Computed values

formula	symmetry	case	functional	remark	result
willemite-II trisilicon tetranitride	I4̄3d	-4.5% biaxial strain parallel to (110), zero out-of-plane strain	PBEsol	doubtful	hole mass (harmonic mean over directions) 1.225 m_e
YGaAl2N4	Pm	-	r²SCAN	-	hole mass (harmonic mean over directions) 2.307 m_e
monoclinic In₅Al₂N₇	C2	ε_biax = +0.8% in the (001) plane	PBEsol	-	hole mass (harmonic mean over directions) 0.193 m_e; energy relative to the unstrained cell 1.140 meV/atom; mean in-plane stress, positive in tension 1.740 GPa
monoclinic ordered KSn₀.₅Ge₀.₅Cl₃	Pm	-	PBEsol	doubtful	hole mass (harmonic mean over directions) 0.740 m_e